Calculated properties

* TaN (space group P-6m2), helium hopping between interstitial positions, at the highest-energy transition state for diffusion along [001], He coordinated by 3 Ta and 3 N: DFT-r2SCAN net Bader charge of helium -0.10 e, Bader atomic volume of helium 3.2 Å^3
* gaseous P(OH)2⁻, triplet, in loosely held pieces, anion of: dihydroxophosphorus: PBE0-D3(BJ)//ωB97X-D3(BJ) (remark: a ground state's spin is unsure) ΔE_elec(singlet − triplet) 0.28 eV
* Ti(NH)Br* fragmentation step giving TiBr* + NH* on a TiN(100) slab with an N/Ti mixed termination: optB88-vdW//rev-vdW-DF2 (remark: this method puts whole depositions too far uphill) reaction energy E_rxn, non-interacting separate adsorbates 2.38 eV
* single gas-phase pair of neutral B and Au atoms, most stable electronic state found, E = 0 for the dissociated atoms: scalar-relativistic r²SCAN (remark: not checked against measurements) pair potential V(r) at r = 0.2 Å 6268.2 eV, pair potential V(r) at r = 0.25 Å 3860.5 eV, pair potential V(r) at r = 0.3 Å 2537.0 eV, pair potential V(r) at r = 0.35 Å 1722.3 eV, pair potential V(r) at r = 0.4 Å 1200.4 eV, pair potential V(r) at r = 0.45 Å 860.1 eV
* supported Pd cluster of 5 atoms on α-SiO2(101) (cristobalite) with 4.9 single SiOH/nm², most stable configuration found, no reaction with the surface: r²SCAN+rVV10 (remark: this method missed its lab check; may include a change of the surface itself; rests on an intact structure that is metastable against reacting with the surface; the program warned about an electronic state) splitting energy into 3-atom + 2-atom adsorbed clusters 2.63 eV
* the Al-terminated θ-CuAl2(110) / about 5 Å of melt-quenched TiN / Al-terminated θ-CuAl2(110) junction, the lowest in energy of 3 small samples, listed from the bottom up, close-packed rows parallel: PBEsol + Landauer transport (remark: the same calculation in r2SCAN missed its lab check on sharp joins of pure metals; a learned potential made the glass; the film has reacted with the leads; may not be converged) resistance–area product (RA) 3.49 fΩ m², 1 − T̄ (T̄ = mean electron transmission probability) 76.1 %, ballistic Landauer conductance per unit area 0.2182 ×10¹⁵ S/m²
* amorphous Y2Si2O7, reaction Si-O + H2O → Si-OH + H-O of one molecule with one Si-O bond, at one 1.64 Å bond picked as typical, with the attacked Si bonded to 4 O, and the leaving O to 1 Si and 2 Y at angles of 97° and 124° to the bond: r²SCAN+rVV10 (remark: this method missed its lab check on reaction energies; a learned potential made the glass; other bonds change too; the search is unsure in glasses with a metal) energy of reaction from the separated gas molecule and glass, negative when energetically favored 0.35 eV
* gaseous AlMe2(tBu), name: (tert-butyl)dimethylaluminium: binary-encounter-Bethe (BEB) theory on Hartree-Fock orbitals with an ωB97M-V threshold (remark: not checked against measurements) electron collisional ionisation rate coefficient in a Maxwellian plasma with kT_e = 2 eV 5.2e-16 m³/s, electron collisional ionisation rate coefficient in a Maxwellian plasma with kT_e = 3 eV 4e-15 m³/s, electron collisional ionisation rate coefficient in a Maxwellian plasma with kT_e = 5 eV 2.6e-14 m³/s, electron collisional ionisation rate coefficient in a Maxwellian plasma with kT_e = 10 eV 1.4e-13 m³/s
* interface-adjacent H interstitial in the Al2O3/Al0.25Ga0.75N(0001) heterostructure, Ga-face (0001) Al0.25Ga0.75N/amorphous Al2O3 interface 1, 5.0 Å on the a-Al2O3 side, bonded to 1 O in charge state +1, to 2 Al in charge state -1: DFT-HSE06 (remark: one site in one model; the H stays a proton, with its electrons on the stack's own atoms; its depth differs with its charge; this method missed its lab check) disproportionation energy U_eff for 2 D^q → D^(q+1) + D^(q−1), q = 0 -3.15 eV
* elementary step SiClCH3* + * → SiCH3* + Cl* on TaSi2(10-12) with Si termination: RPBE//rev-vdW-DF2 forward activation barrier from the adsorbed reactant 0.53 eV
* the reaction AlCl3* → AlCl2* + Cl* on Al-terminated γ-TiAl(110): harmonic transition-state theory on RPBE//rev-vdW-DF2 log10(kf/s⁻¹) at 200 °C 10.2, log10(kf/s⁻¹) at 300 °C 10.6, log10(kf/s⁻¹) at 400 °C 11.0, lg(k_rev/s⁻¹) at 300 °C, site-normalised, unit coverages 11.2, log10 of the reactive sticking coefficient at 300 °C 0.0
* BaAu2In2 (space group Pnma), at the r2SCAN equilibrium geometry, lattice constants ordered b < a < c: DFT-HSE06 specific Sharvin conductance, (111) plane 0.447 ×10¹⁵ S/m²
* amorphous indium-gallium oxide (3:1 In:Ga), In atom (bonded to 6 O at 2.09 to 2.25 Å), quenched sample no. 4, free of defects: r²SCAN with semicore states (remark: such values missed their lab check, which had only other elements; a learned potential made the glass) ¹¹⁵In nuclear quadrupole coupling constant (C_Q) 139 MHz
* NaAuGe (space group Imm2), crystal structure from r²SCAN, cell edges a, b, c in order of increasing length: r²SCAN+SOC + Boltzmann transport with a constant mean free path (remark: the same calculation in r2SCAN missed its lab check; so anisotropic that a polycrystal's value can lie far from the mean) ordinary Hall coefficient R0 at 295 K in a weak field parallel to a (negative for electron-like carriers) 1.90 ×10⁻¹⁰ m³/C, weak-field ordinary Hall coefficient at 295 K with the magnetic field along the b axis 1.81 ×10⁻¹⁰ m³/C, ordinary part of the weak-field Hall coefficient at 295 K for H//c (RH < 0 if electron-like) 4.39 ×10⁻¹⁰ m³/C, ordinary Hall effect (OHE) coefficient averaged over orientations at 295 K (weak field, negative for electrons) 2.70 ×10⁻¹⁰ m³/C
* amorphous gallium-zinc oxide (2:1 Ga:Zn), Zn atom (neighbours O at 1.96, 2.00, 2.06, 2.11 and 2.17 Å; nearest metal Ga at 2.75 Å; 3.37 Å from the defect) at an O vacancy (charge +2; the missing O was bonded to 3 Ga; nearest metals Ga at 2.4 Å, Ga at 2.5 Å, Ga at 2.6 Å, Ga at 2.8 Å and Zn at 3.0 Å): DFT-r2SCAN (remark: such values missed their lab check; a learned potential made the glass; includes a lasting rearrangement of the glass) C_Q(⁶⁷Zn) 24.9 MHz, EFG asymmetry parameter η 0.45
* formation of Al(CH3CH(CH2)CH3)3I* and Cu* from Al(CH3CH(CH2)CH3)3* and CuI* on the Al-terminated (001) facet of θ-phase CuAl2: r²SCAN+rVV10//rev-vdW-DF2 (remark: the same calculation in rev-vdW-DF2 missed its lab check; only an estimate, as no saddle converged; further bonds break past the saddle) ETS − EIS, with the reactants adsorbed separately as the initial state 1.79 eV